Computed values

Within HSE06-D3(BJ)//r2SCAN+rVV10, the reaction O-SiH(NMe2)2* + NH2 → O-SiH(NMe2)(NMeCH2)* + NH3 (hydrogen abstraction by a radical; following O-H* + SiH(NMe2)3 → O-SiH(NMe2)2* + HNMe2; the grafted Si is bonded to one O of the surface) on SiO<sub>2</sub>(101) (α-cristobalite, 4.9 single silanols/nm²) (cell area 1.63 nm²) is found to have a theoretical thin-slab band gap including surface states before the reaction of 5.27 eV, an ε<sub>HOMO</sub> of the starting slab relative to the vacuum level of -6.13 eV, an energy of the slab's lowest unoccupied state relative to the vacuum level before reaction of -0.86 eV, a theoretical gap between the highest occupied and lowest unoccupied levels of the thin slab at the transition state (surface states included) of 2.76 eV, a theoretical post-reaction bandgap of the thin slab with surface states included and any volatile product desorbed of 3.04 eV and a position of the slab's highest filled level on the vacuum scale following the reaction and release of any volatile product of -4.19 eV. The reaction CH3S* + H2 → MeSH + H* at a full inhibitor layer of methanethiol (bound by MeSH → CH3S* + ½ H2; 6.1 per nm²) on bare Cu(111) (1.48 nm² cell) was studied in optB88-vdW//r2SCAN+rVV10 (remark: r2SCAN+rVV10 missed its lab check on layers' densities and losses), where its reaction energy from the separated reactants to the adsorbed products equals 0.50 eV, its overall reaction energy, separated reactants to separated products equals 1.12 eV, its ΔE<sub>r</sub> for non-interacting reactants going to non-interacting products, with the surface annealed equals 0.91 eV and its byproduct desorption energy, E<sub>des</sub> equals 0.63 eV. the gas-phase dissociative electron attachment e⁻ + BH2(OSiMe3) → BH(OSiMe3) + H⁻ was studied in PBE0-D3(BJ)//ωB97X-D3(BJ) (remark: not checked against measurements), where its 0 K thermochemical threshold energy equals 3.58 eV. Within ωB97M-V//ωB97X-D3(BJ), the gas-phase dissociative ionization e⁻ + SiMe2(SiMe3) → SiMe2⁺ + SiMe3 + 2 e⁻ (remark: not checked against measurements) is found to have a 0 K thermochemical threshold energy of 10.00 eV. A free-standing 1.05 nm diameter [100] nanowire of NiSi2 in Fm-3m (36 atoms per repeat, as Ni12Si24, 300 K, current along the wire) was studied in PBEsol on rescaled r2SCAN geometries (remark: not checked against measurements), where its G<sub>ball</sub> (ΔE<sub>F</sub> = -0.2 eV) equals 7.68 G₀, its G<sub>ball</sub> (ΔE<sub>F</sub> = -0.1 eV) equals 5.60 G₀, its G<sub>ball</sub> (ΔE<sub>F</sub> = +0.1 eV) equals 6.58 G₀ and its G<sub>ball</sub> (ΔE<sub>F</sub> = +0.2 eV) equals 7.47 G₀. An In atom (bonded to 6 O; 2.52 Å from the defect) at interstitial H (charge +1; as a hydroxyl; nearest metals In at 2.5 Å, In at 2.5 Å, In at 2.6 Å, In at 2.7 Å and In at 2.8 Å) in In<sub>2</sub>O<sub>3</sub> with an amorphous structure was studied in DFT (r2SCAN) (remark: such values missed their lab check, which had only other elements; a learned potential made the glass), where its indium-115 quadrupolar coupling C_Q equals 124 MHz and its quadrupole asymmetry parameter η equals 0.65. Within r2SCAN+rVV10 on r2SCAN geometries, In interstitial in a-Si<sub>2</sub>N<sub>2</sub>O (q = 0, average of the lowest-energy sites of the cells) (remark: not checked against measurements; a learned potential made the glass; charge or spin leaves the guest in some cells; the guest binds to a flaw of the glass in some cells) is found to have a heat of solution relative to bulk In of 1.57 eV and an E<sub>sol</sub> vs. isolated In atom of -1.08 eV. Within ωB97M-V with measured sublimation enthalpies, the reaction 1/2 [RuCl2(CO)3]2(g) + H2(g) → Ru(s) + 3 CO(g) + 2 HCl(g) (remark: this method missed its lab check) is found to have a change in enthalpy on reaction, ΔH, at 298 K of 1.74 eV. the gas-phase protolysis ZnCl2 + HCOOH → Zn(HCOO)Cl + HCl was studied in transition-state theory with Eckart tunneling on PW6B95-D3(BJ)//ωB97X-D3(BJ) (remark: the same calculation in ωB97M-V missed its lab check on rates), where its log10 k<sub>HPL</sub> at 100 °C (k in cm³/molecule/s) equals -15.2, its log10 k<sub>HPL</sub> at 200 °C (k in cm³/molecule/s) equals -14.7, its log10 k<sub>HPL</sub> at 300 °C (k in cm³/molecule/s) equals -14.4 and its log10 k<sub>HPL</sub> at 400 °C (k in cm³/molecule/s) equals -14.1. Within ωB97X-D3(BJ), the gas-phase protolysis Ga(CH3)3 + HI → Ga(CH3)2I + CH4 is found to have a ΔS<sub>r</sub>(T = 298 K, P = 1 bar) of -8.2 J/(mol K) and a reaction zero-point energy change ΔE<sub>ZPE</sub> of 13.6 kJ mol⁻¹. Within harmonic transition-state theory on r2SCAN+rVV10//rev-vdW-DF2, the reaction CH* → C* + H* on Al/Sc-terminated Al3Sc(111) precovered with 14.6 N per nm² (1.16 nm² cell) (remark: the same calculation in rev-vdW-DF2 missed its lab check on clean surfaces' barriers; the surface itself rearranges; the layer rearranges into a higher form than its reference, and a lower one may exist; the layer rearranges into a lower form than its reference; the layer has a lower arrangement that the search missed; the barrier may be too high, as the path starts above the reactants' lowest state; counts from the reactant's rearranged layer; may include a further rebuilding of the surface) is found to have a log10(k<sub>rev</sub>/s⁻¹) at 300 °C, per site at unit coverages of -12.0. Within r2SCAN+rVV10, TiCl<sub>4</sub> adsorbed at the bare (110) facet of In<sub>0.5</sub>Ga<sub>0.5</sub>As (non-dissociative adsorption, θ = 0.69 nm⁻²) (remark: this method missed its lab check; the alloy is an ordered stand-in) is found to have a ΔE<sub>ads</sub> (negative means binding) of -1.08 eV. A C atom (bonded to 3 H and Zr; one of 2 alike) of gaseous bis(cyclopentadienyl)dimethylzirconium (ZrCp2Me2) (single molecule in vacuum) was studied in r2SCAN on r2SCAN+rVV10 geometries, where its Bader charge on C in the ground state equals -0.46 e and its QTAIM charge of C in the presence of the core hole, including the hole's charge equals -1.20 e. an isolated pair of neutral Mn and Lu atoms (lowest electronic state found, head-on collision, by centre-of-mass energy) was studied in scalar-relativistic PBE0 (remark: not checked against measurements), where its classical turning point at 1000 eV equals 0.624 Å and its classical turning point at 3000 eV equals 0.4518 Å. the fcc Cu(111) / L12 Zr3Al(111) junction (bottom-up sequence, lattice matching 19:3 (surface cells), largest strain 1.4%, in-plane rotation of close-packed rows 7° per successive crystal) was studied in r2SCAN + Landauer transport (remark: this method missed its lab check on sharp joins of pure metals; an idealized interface), where its areal resistance equals 1.72 fΩ m², its electron reflection coefficient R (mean), bottom Cu side incidence equals 72.2 %, its mean reflection probability, electrons incident from upper Zr<sub>3</sub>Al equals 34.7 % and its conductance per area from the Landauer formula equals 0.3108 ×10¹⁵ S/m². Within scalar-relativistic r2SCAN, an isolated pair of neutral Cd and Tl atoms (lowest electronic state found, classical scattering by the repulsive part of the potential, Tl striking Cd at rest, by laboratory energy) (remark: not checked against measurements) is found to have an elastic stopping cross section at 282 eV of 757 eV Å², an elastic stopping cross section at 845 eV of 1490 eV Å², an elastic stopping cross section at 2818 eV of 2850 eV Å² and an elastic stopping cross section at 8454 eV of 4800 eV Å².